Calculated properties

| compound | symmetry | functional | result |
|---|---|---|---|
| Al1 Rh5 Zn4 | P4/mmm | r2SCAN | main component Vzz of the EFG tensor at Al -0.07 ×10²¹ V/m²; EFG asymmetry parameter η at the Al site 0.00; Al quadrupolar coupling magnitude 0.246 MHz; highest Al NQR frequency 0.074 MHz |
| As3 Ba4 | I-43d | r2SCAN+rVV10 | main component Vzz of the EFG tensor at Ba -6.66 ×10²¹ V/m²; EFG asymmetry parameter η at the Ba site 0.00; Ba quadrupolar coupling magnitude 38.0 MHz; highest Ba NQR frequency 19.0 MHz; main component Vzz of the EFG tensor at As 1.53 ×10²¹ V/m²; EFG asymmetry parameter η at the As site 0.00 |
| O12 Rb2 Sn1 Te3 | R-3m | r2SCAN | main component Vzz of the EFG tensor at Rb 0.044 ×10²¹ V/m²; EFG asymmetry parameter η at the Rb site 0.00; Rb quadrupolar coupling magnitude 0.141 MHz; highest Rb NQR frequency 0.070 MHz; main component Vzz of the EFG tensor at Sn -1.36 ×10²¹ V/m²; EFG asymmetry parameter η at the Sn site 0.00 |
| Fe1 Ge1 V2 | P2_1/m | r2SCAN | main component Vzz of the EFG tensor at Fe -2.74 ×10²¹ V/m²; EFG asymmetry parameter η at the Fe site 0.91; main component Vzz of the EFG tensor at Ge 4.08 ×10²¹ V/m²; EFG asymmetry parameter η at the Ge site 0.55; Ge quadrupolar coupling magnitude 19.3 MHz; highest Ge NQR frequency 3.14 MHz |
| Cs1 Ge1 Te3 Yb1 | Cmcm | r2SCAN+rVV10 | main component Vzz of the EFG tensor at Cs -1.86 ×10²¹ V/m²; EFG asymmetry parameter η at the Cs site 0.20; Cs quadrupolar coupling magnitude 0.154 MHz; highest Cs NQR frequency 0.033 MHz; main component Vzz of the EFG tensor at Ge 4.87 ×10²¹ V/m²; EFG asymmetry parameter η at the Ge site 0.67 |
| Pd4 Sn2 Ti3 | P-3m1 | r2SCAN | main component Vzz of the EFG tensor at Sn -5.33 ×10²¹ V/m²; EFG asymmetry parameter η at the Sn site 0.00 |
| MgGeP2 | I-42d | r2SCAN | main component Vzz of the EFG tensor at Mg 1.05 ×10²¹ V/m²; EFG asymmetry parameter η at the Mg site 0.00; Mg quadrupolar coupling magnitude 5.06 MHz; highest Mg NQR frequency 1.52 MHz; main component Vzz of the EFG tensor at Ge 0.50 ×10²¹ V/m²; EFG asymmetry parameter η at the Ge site 0.00 |
| skutterudite PrOs4As12 | - | r2SCAN | main component Vzz of the EFG tensor at Pr 0.00 ×10²¹ V/m²; main component Vzz of the EFG tensor at As -14.8 ×10²¹ V/m²; EFG asymmetry parameter η at the As site 0.48; As quadrupolar coupling magnitude 111 MHz; highest As NQR frequency 57.8 MHz |
| CsTlV2O6 | C2/c | r2SCAN | main component Vzz of the EFG tensor at V -4.05 ×10²¹ V/m²; EFG asymmetry parameter η at the V site 0.69; V quadrupolar coupling magnitude 5.09 MHz; highest V NQR frequency 1.04 MHz |
| ScMn6Si6 | P6/mmm | r2SCAN | main component Vzz of the EFG tensor at Sc -0.62 ×10²¹ V/m²; EFG asymmetry parameter η at the Sc site 0.00; Sc quadrupolar coupling magnitude 3.29 MHz; highest Sc NQR frequency 0.706 MHz; main component Vzz of the EFG tensor at Mn -6.14 ×10²¹ V/m²; EFG asymmetry parameter η at the Mn site 0.66 |
| CaAg5In | I-4m2 | r2SCAN | main component Vzz of the EFG tensor at Ca -0.39 ×10²¹ V/m²; EFG asymmetry parameter η at the Ca site 0.00; Ca quadrupolar coupling magnitude 0.385 MHz; highest Ca NQR frequency 0.082 MHz; main component Vzz of the EFG tensor at In -3.50 ×10²¹ V/m²; EFG asymmetry parameter η at the In site 0.00 |
| O5 Sc2 Ti1 | Cmcm | r2SCAN | main component Vzz of the EFG tensor at Sc 2.85 ×10²¹ V/m²; EFG asymmetry parameter η at the Sc site 0.54; Sc quadrupolar coupling magnitude 15.2 MHz; highest Sc NQR frequency 3.15 MHz; main component Vzz of the EFG tensor at Ti 4.24 ×10²¹ V/m²; EFG asymmetry parameter η at the Ti site 0.55 |
| Au1 Cl3 K1 | P2_1/c | r2SCAN+rVV10 | main component Vzz of the EFG tensor at K -0.39 ×10²¹ V/m²; EFG asymmetry parameter η at the K site 0.74; K quadrupolar coupling magnitude 0.568 MHz; highest K NQR frequency 0.309 MHz |
| As2 P1 S3 Y6 | C2/m | r2SCAN | main component Vzz of the EFG tensor at As 1.52 ×10²¹ V/m²; EFG asymmetry parameter η at the As site 0.11; As quadrupolar coupling magnitude 11.4 MHz; highest As NQR frequency 5.72 MHz; main component Vzz of the EFG tensor at P 0.68 ×10²¹ V/m²; EFG asymmetry parameter η at the P site 0.22 |
| Cu1 Ga2 La1 Pt1 | P4/nmm | r2SCAN | main component Vzz of the EFG tensor at La 0.99 ×10²¹ V/m²; EFG asymmetry parameter η at the La site 0.00; La quadrupolar coupling magnitude 4.94 MHz; highest La NQR frequency 1.06 MHz; main component Vzz of the EFG tensor at Cu -0.07 ×10²¹ V/m²; EFG asymmetry parameter η at the Cu site 0.00 |
| ordered Ba0.75Ca0.25Au | P4/mmm | r2SCAN | main component Vzz of the EFG tensor at Ca 3.08 ×10²¹ V/m²; EFG asymmetry parameter η at the Ca site 0.00; Ca quadrupolar coupling magnitude 3.04 MHz; highest Ca NQR frequency 0.651 MHz |
| NiAs-type RhBi | P63/mmc | r2SCAN | main component Vzz of the EFG tensor at Rh -3.96 ×10²¹ V/m²; EFG asymmetry parameter η at the Rh site 0.00; main component Vzz of the EFG tensor at Bi 20.3 ×10²¹ V/m²; EFG asymmetry parameter η at the Bi site 0.00; Bi quadrupolar coupling magnitude 207 MHz; highest Bi NQR frequency 34.6 MHz |
| P2 Pd1 Sr1 | Cmcm | r2SCAN | main component Vzz of the EFG tensor at Sr -1.12 ×10²¹ V/m²; EFG asymmetry parameter η at the Sr site 0.52; Sr quadrupolar coupling magnitude 8.25 MHz; highest Sr NQR frequency 1.34 MHz |
| La2 Ni1 O6 Tl1 | P2_1/c | r2SCAN+U | main component Vzz of the EFG tensor at Ni -1.04 ×10²¹ V/m²; EFG asymmetry parameter η at the Ni site 0.05; Ni quadrupolar coupling magnitude 4.06 MHz; highest Ni NQR frequency 2.03 MHz |
| Tl2PbPu3O12 | P-1 | r2SCAN+U | main component Vzz of the EFG tensor at Tl -8.60 ×10²¹ V/m²; EFG asymmetry parameter η at the Tl site 0.56; main component Vzz of the EFG tensor at Pb -16.5 ×10²¹ V/m²; EFG asymmetry parameter η at the Pb site 0.26 |
| In5 Mg4 Sn1 | P4/mmm | r2SCAN | main component Vzz of the EFG tensor at Sn 2.73 ×10²¹ V/m²; EFG asymmetry parameter η at the Sn site 0.00 |
| Ni1 Pd5 Zn4 | P4/mmm | r2SCAN | main component Vzz of the EFG tensor at Ni -8.93 ×10²¹ V/m²; EFG asymmetry parameter η at the Ni site 0.00; Ni quadrupolar coupling magnitude 35.0 MHz; highest Ni NQR frequency 17.5 MHz |
| Cl1 F2 Rb1 | P6_3/mmc | r2SCAN | main component Vzz of the EFG tensor at Rb 7.13 ×10²¹ V/m²; EFG asymmetry parameter η at the Rb site 0.00; Rb quadrupolar coupling magnitude 23.0 MHz; highest Rb NQR frequency 11.5 MHz; main component Vzz of the EFG tensor at Cl 72.7 ×10²¹ V/m²; EFG asymmetry parameter η at the Cl site 0.00 |
| As1 Bi3 Y4 | Cmmm | r2SCAN+rVV10 | main component Vzz of the EFG tensor at As -0.81 ×10²¹ V/m²; EFG asymmetry parameter η at the As site 0.88; As quadrupolar coupling magnitude 6.12 MHz; highest As NQR frequency 3.43 MHz |
| As1 Se1 Y1 | I4/mmm | r2SCAN | main component Vzz of the EFG tensor at Y 3.07 ×10²¹ V/m²; EFG asymmetry parameter η at the Y site 0.00; main component Vzz of the EFG tensor at As -33.4 ×10²¹ V/m²; EFG asymmetry parameter η at the As site 0.16; As quadrupolar coupling magnitude 251 MHz; highest As NQR frequency 126 MHz |
| Br4 In2 K1 Tl1 | P2/m | r2SCAN+rVV10 | main component Vzz of the EFG tensor at K -0.05 ×10²¹ V/m²; EFG asymmetry parameter η at the K site 0.97; K quadrupolar coupling magnitude 0.073 MHz; highest K NQR frequency 0.042 MHz; main component Vzz of the EFG tensor at Tl -0.67 ×10²¹ V/m²; EFG asymmetry parameter η at the Tl site 0.07 |
| As1 Er1 Pd1 | Pnma | r2SCAN | main component Vzz of the EFG tensor at As 11.4 ×10²¹ V/m²; EFG asymmetry parameter η at the As site 0.29; As quadrupolar coupling magnitude 85.5 MHz; highest As NQR frequency 43.4 MHz |
| C13H9ClF5N | Pc | r2SCAN+rVV10 | main component Vzz of the EFG tensor at N -3.20 ×10²¹ V/m²; EFG asymmetry parameter η at the N site 0.88; N quadrupolar coupling magnitude 1.58 MHz; highest N NQR frequency 1.53 MHz; main component Vzz of the EFG tensor at Cl -3.90 ×10²¹ V/m²; EFG asymmetry parameter η at the Cl site 0.61 |
| SrPdGa6 | P4/mmm | r2SCAN | main component Vzz of the EFG tensor at Sr 2.16 ×10²¹ V/m²; EFG asymmetry parameter η at the Sr site 0.00; Sr quadrupolar coupling magnitude 15.9 MHz; highest Sr NQR frequency 2.65 MHz; main component Vzz of the EFG tensor at Pd 1.51 ×10²¹ V/m²; EFG asymmetry parameter η at the Pd site 0.00 |
| SrVHO2 | P4/mmm | r2SCAN | main component Vzz of the EFG tensor at H 1.04 ×10²¹ V/m²; EFG asymmetry parameter η at the H site 0.00; H quadrupolar coupling magnitude 0.072 MHz; highest H NQR frequency 0.054 MHz |
| Li1 Pu2 S6 Tl3 | C2/m | r2SCAN+rVV10 | main component Vzz of the EFG tensor at Li -0.043 ×10²¹ V/m²; EFG asymmetry parameter η at the Li site 0.64; Li quadrupolar coupling magnitude 0.042 MHz; highest Li NQR frequency 0.022 MHz |
| La2 Rh4 Sb3 Y1 | P-4m2 | r2SCAN | main component Vzz of the EFG tensor at La 6.42 ×10²¹ V/m²; EFG asymmetry parameter η at the La site 0.01; La quadrupolar coupling magnitude 32.0 MHz; highest La NQR frequency 6.85 MHz; main component Vzz of the EFG tensor at Y 9.89 ×10²¹ V/m²; EFG asymmetry parameter η at the Y site 0.00 |